Crystal; Symmetry; Case; Functional; Remark; Result; measured
Pb5HfV4O15; Pmm2; -; r2SCAN; -; net magnetic moment 0.00 μB/atom; -
RuHfSr2O6; I4/m, tetragonal; +2.4% axial strain in the [100] direction; SCAN; doubtful; volume 12.9 Å³/atom; -
NbTaO5; P2/m, monoclinic; (001) biaxial strain, ε_∥ = +2.4%, ε_⊥ = 0; optB88-vdW; -; mean electron effective mass 1.27 m_e; -
Al2YLaO6; R32, rhombohedral; -; r2SCAN; -; computed band gap 5.11 eV; -
WZrC; P3m1, trigonal; biaxially strained by -1.5% in the (11-20) plane; PBEsol; -; "density of states within about 0.2 eV of the Fermi level 0.575 states/eV per atom; mean Fermi velocity 2.235 10⁵ m/s"; -
Fe4TaHf; P63mc, hexagonal; biaxially strained by -0.75% in the (0001) plane; PBE; -; "lattice constant a 4.827 Å; lattice constant c 7.970 Å; density 12.04 g/cm³; mean distance to the nearest neighbour 2.546 Å; shortest distance from Hf to its first shell of neighbours 2.831 Å; longest distance from Hf to its first shell of neighbours 2.968 Å"; -
CuRh; P-6m2, hexagonal; biaxially strained by +1% in the (0001) plane; PBEsol; doubtful; net magnetic moment 0.14 μB/atom; -
nichromite (Cr2NiO4); -; -2.25% axial strain in the [001] direction; r2SCAN; -; net magnetic moment 0.57 μB/atom; unstrained Cr2NiO4 (spinel, Fd-3m): saturation moment per atom 0.043 μB
TiWNb2O8; Pm, monoclinic; -; r²SCAN+rVV10; -; density of states within about 0.4 eV of the Fermi level 0.446 states/eV per atom; -
HfCs2S3; P21/m, monoclinic; under uniaxial strain of -2.25% in the [001] direction, other dimensions fixed; HSE06@PBE; -; computed band gap 2.51 eV; -
ordered Mg0.25Zn0.75O; P3m1, trigonal; -; r2SCAN; -; hole mass (harmonic mean over directions) 0.770 m_e; -
CuGaSiO4; I212121; at 3 GPa; optB88-vdW; doubtful; hole mass (harmonic mean over directions) 7.369 m_e; -
MoTaC2; C2/m, monoclinic; -; r2SCAN; -; formation energy -0.32 eV/atom; -
ordered ZnS0.5Se0.5; P4/mmm, tetragonal; -; AM05; -; density of states within about 0.2 eV of the Fermi level 0.210 states/eV per atom; -
ordered MnHf0.5Ti0.5O3; R3, rhombohedral; -; LDA; -; largest spin moment on one atom 4.368 μB; -
ordered Mg0.5Zn0.5Te; P3m1, trigonal; (0001) biaxial strain, ε_∥ = +2.4%, ε_⊥ = 0; PBE+D3; -; "hole mass (harmonic mean over directions) 0.305 m_e; energy relative to the unstrained cell 9.917 meV/atom; mean in-plane stress, positive in tension 2.089 GPa"; -